DFT results

Within rev-vdW-DF2, NH adsorbed on Ru(0001) precovered with 5.9 NH per nm² (1.02 nm² cell) is found to have a Bader charge on the adsorbate (net) of -0.65 e, a change in work function due to adsorption of -0.17 eV and an ω_max of the adsorbate (harmonic) of 3375 cm^-1.
cyclo[CH(O)CH2CHCHCHCHCH2CH] adsorbed on Cu(111) was studied in rev-vdW-DF2, where its Bader charge on the adsorbate (net) equals -0.90 e, its work-function difference between the surface with and without the adsorbate, one adsorbate per 0.9 nm² equals -1.04 eV and its ω_max of the adsorbate (harmonic) equals 3028 cm^-1.
Within r²SCAN+rVV10, hexafluoroacetylacetone (enol) adsorbed on bare C54-TiSi2(001) (not dissociated, surface concentration 0.64E14 cm-2) (remark: the thin slab distorts; the surface is metastable, as it has a lower form) is found to have a Bader charge on the adsorbate (net, positive for electron loss) of -1.49 e and an adsorbate-induced work function change of 0.09 eV.
Within rev-vdW-DF2, Co(PF3)2 adsorbed on Co/Si-terminated CoSi2(110) is found to have a Bader charge on the adsorbate (net) of -0.41 e, a work-function difference between the surface with and without the adsorbate, one adsorbate per 1.21 nm² of 0.44 eV and an ω_max of the adsorbate (harmonic) of 849 cm^-1.
ScHBr2 adsorbed on Al/Sc-terminated Al3Sc(111) was studied in rev-vdW-DF2, where its Bader charge on the adsorbate (net) equals -0.74 e, its work-function difference between the surface with and without the adsorbate, one adsorbate per 1.16 nm² equals 0.06 eV and its ω_max of the adsorbate (harmonic) equals 1078 cm^-1.
SiH₄/(2×2)-O/Ir(111) with a quarter monolayer of fcc-site O (not dissociated, surface concentration 0.98E14 cm-2) was studied in r²SCAN+rVV10 (remark: at best metastable, as a reacted form is lower in r2SCAN+rVV10), where its Bader charge on the adsorbate (net, positive for electron loss) equals 0.01 e and its adsorbate-induced work function change equals -0.11 eV.
Rh(111) with adsorbed SiH was studied in rev-vdW-DF2, where its Bader charge on the adsorbate (net) equals 0.89 e, its work-function difference between the surface with and without the adsorbate, one adsorbate per 1.01 nm² equals -0.19 eV and its ω_max of the adsorbate (harmonic) equals 2091 cm^-1.
Mo(110) with adsorbed CHCHCHCCCHO was studied in rev-vdW-DF2, where its Bader charge on the adsorbate (net) equals -2.37 e, its work-function difference between the surface with and without the adsorbate, one adsorbate per 1.12 nm² equals -0.52 eV and its ω_max of the adsorbate (harmonic) equals 3080 cm^-1.
Within r²SCAN+rVV10, SiH4 adsorbed on bare β-Mo2N(001) (coverage 0.69 per nm², intact) (remark: the surface is metastable, as it has a lower form; at best metastable, as a reacted form is lower in r2SCAN+rVV10) is found to have a Bader charge on the adsorbate (net, positive for electron loss) of 0.22 e and an adsorbate-induced work function change of -0.06 eV.
Within r²SCAN+rVV10, ZnMe2 adsorbed on bare β-Ga2O3(010) (not dissociated, surface concentration 0.73E14 cm-2) (remark: the surface is metastable, as it has a lower form; at best metastable, as a reacted form is lower in r2SCAN+rVV10) is found to have a Bader charge on the adsorbate (net, positive for electron loss) of 0.32 e and a change in vacuum level on adsorption of -0.86 eV.
SiCl₄/(2×2)-O/Pt(111) with a quarter monolayer of fcc-site O (not dissociated, surface concentration 0.94E14 cm-2) was studied in r²SCAN+rVV10 (remark: partly dissociated, with a bond stretched by over 18%; at best metastable, as a reacted form is lower in r2SCAN+rVV10; a bond of the surface opens), where its Bader charge on the adsorbate (net, positive for electron loss) equals 0.46 e and its adsorbate-induced work function change equals 0.44 eV.
Within rev-vdW-DF2, SiN(CH3)2 adsorbed on Si-terminated PtSi(011) (axes b < a < c) is found to have a Bader charge on the adsorbate (net) of 0.00 e, a work-function difference between the surface with and without the adsorbate, one adsorbate per 1.58 nm² of -0.61 eV and an ω_max of the adsorbate (harmonic) of 3020 cm^-1.
Within r²SCAN+rVV10, imidazole adsorbed on diamond(100)-(2×1), with one H on each dimer atom (not dissociated, surface concentration 0.99E14 cm-2) is found to have a Bader charge on the adsorbate (net, positive for electron loss) of 0.00 e and a change in vacuum level on adsorption of -0.05 eV.
Within rev-vdW-DF2, CH₂OH surface species on a Mo₅Si₃(110) slab with silicon termination is found to have a Bader charge on the adsorbate (net) of -0.39 e, a work-function difference between the surface with and without the adsorbate, one adsorbate per 1.01 nm² of -0.45 eV and an ω_max of the adsorbate (harmonic) of 3568 cm^-1.
Ta(CH₃O)₃N adsorbed on the N-terminated (101̄1) surface of ε-TaN was studied in rev-vdW-DF2, where its Bader charge on the adsorbate (net) equals -0.79 e, its work-function difference between the surface with and without the adsorbate, one adsorbate per 1.12 nm² equals -0.89 eV and its ω_max of the adsorbate (harmonic) equals 3008 cm^-1.
Within rev-vdW-DF2, the SiI₂N(C(CH₃)(NCH₃))(CH₃) fragment on Ni–Si-terminated NiSi (111) (remark: some starts fell apart, so it may be short-lived) is found to have a Bader charge on the adsorbate (net) of -1.44 e, a work-function difference between the surface with and without the adsorbate, one adsorbate per 1.16 nm² of -0.44 eV and an ω_max of the adsorbate (harmonic) of 3019 cm^-1.